Computed values

formula & symmetry & case & theory & result \\
\hline
TaTiCSi & R3m, #160 & - & MACE-MPA-0 (machine-learned potential) & polycrystalline shear modulus in the Voigt-Reuss-Hill approximation 60.46 GPa; VRH-averaged elastic modulus E 161.7 GPa; elastic constant C11 291.0 GPa; elastic constant C12 137.0 GPa; elastic constant C13 121.0 GPa; elastic constant C33 190.9 GPa \\
NiAgAsCl & R3m, #160 & +1.5% biaxial strain in the (0001) plane, other dimensions held & PBEsol & calculated electronic band gap 0.00 eV \\
Li₅Ca & P6/mmm, #191 & - & LDA & formation energy from the elements 0.02 eV/atom \\
NaMnTaO5 & C2/c & - & PBE+U & volume per atom 13.7 Å^3/atom \\